SnInCuMg (space group P3m1)
functional: PET-MAD-S 1.6 (machine-learned potential)
Hill-averaged shear modulus G_H: 30.62 GPa
Hill Young's modulus E_H: 77.76 GPa
elastic stiffness constant C11: 102.7 GPa
elastic stiffness constant C12: 36.20 GPa
elastic stiffness constant C13: 26.74 GPa
elastic stiffness constant C33: 121.6 GPa

CaB2C2 (space group I4/mcm)
functional: PET-OMAD-S (machine-learned potential)
Hill-averaged shear modulus G_H: 99.71 GPa
Hill Young's modulus E_H: 242.0 GPa
elastic stiffness constant C11: 447.3 GPa
elastic stiffness constant C12: 214.1 GPa
elastic stiffness constant C13: 18.83 GPa
elastic stiffness constant C33: 147.1 GPa

Al2NP (space group R3m)
functional: PET-OMat-S (machine-learned potential)
Hill-averaged shear modulus G_H: 49.31 GPa
Hill Young's modulus E_H: 128.5 GPa
elastic stiffness constant C11: 161.8 GPa
elastic stiffness constant C12: 66.55 GPa
elastic stiffness constant C13: 70.19 GPa
elastic stiffness constant C33: 262.6 GPa

Nb5VN6 (space group R32)
functional: SevenNet-l3i5 (machine-learned potential)
Hill-averaged shear modulus G_H: 144.1 GPa
Hill Young's modulus E_H: 368.9 GPa
elastic stiffness constant C11: 439.8 GPa
elastic stiffness constant C12: 203.3 GPa
elastic stiffness constant C13: 128.2 GPa
elastic stiffness constant C33: 750.8 GPa

V3P (space group Pm-3n)
functional: SevenNet-0 (machine-learned potential)
Hill-averaged shear modulus G_H: 55.34 GPa
Hill Young's modulus E_H: 151.6 GPa
elastic stiffness constant C11: 294.3 GPa
elastic stiffness constant C12: 142.5 GPa
elastic stiffness constant C44: 44.70 GPa
Hill-averaged Poisson ratio: 0.369

Ga2ZnAgSr (space group I-4m2)
functional: PET-OMAD-S (machine-learned potential)
Hill-averaged shear modulus G_H: 27.71 GPa
Hill Young's modulus E_H: 71.82 GPa
elastic stiffness constant C11: 107.7 GPa
elastic stiffness constant C12: 17.97 GPa
elastic stiffness constant C13: 45.77 GPa
elastic stiffness constant C33: 95.94 GPa

AuSr2Ge (space group Amm2)
functional: PET-OMAD-S (machine-learned potential)
Hill-averaged shear modulus G_H: 19.39 GPa
Hill Young's modulus E_H: 50.05 GPa
Hill-averaged Poisson ratio: 0.291
polycrystalline longitudinal elastic wave velocity v_l: 3.200 km/s
speed of sound (shear waves, polycrystal): 1.738 km/s
elastic Debye temperature θ_D: 188.4 K

Sc2N (space group P-3m1)
functional: SevenNet-l3i5 (machine-learned potential)
Hill-averaged shear modulus G_H: 50.44 GPa
Hill Young's modulus E_H: 131.2 GPa
elastic stiffness constant C11: 211.6 GPa
elastic stiffness constant C12: 99.55 GPa
elastic stiffness constant C13: 48.28 GPa
elastic stiffness constant C33: 183.7 GPa